| Compound | System | Method | Relative energy vs. the P63mc polymorph [meV per atom] |
|---|---|---|---|
| 2H-carborundum | initial structure: wurtzite | Vashishta (force field) | 9.30 |